Simulation summary

## 4H-SiC, Ni_i, 4H polytype, charge +1, spin 1/2, about Cs symmetry, nucleus: Ni with 4 C at 1.90 to 2.07 Å and 6 Si at 2.22 to 2.37 Å, part of the defect and with the most spin
PBEsol on HSE06 geometries results
remark: not checked against measurements
C_Q(⁶¹Ni): -20.9 MHz

## wurtzite GaN (P63mc), interstitial Ni, charge +1, spin 1/2, about Cs symmetry, nucleus: Ni with 3 N at 1.92 to 1.98 Å and 6 Ga at 2.31 to 2.46 Å, part of the defect and with the most spin
r2SCAN on HSE06 geometries results
remark: not checked against measurements
C_Q(⁶¹Ni): -51.7 MHz